Simulation summary

Within r²SCAN+rVV10, the reaction GeH3Cl(g) → GeH3* + Cl* (dissociative adsorption; the two halves go to facing atoms of two dimer rows) at whichever two nearby dimer atoms give the lowest path (bare Si and bare Si) on clean Si(001)-2×1 (2.36 nm² cell) (remark: a state with two lone dangling bonds may have a lower, spin-polarized form) is found to have a length of the new Ge-Si bond in the product of 2.39 Å and a length of the new Cl-Si bond in the product of 2.08 Å.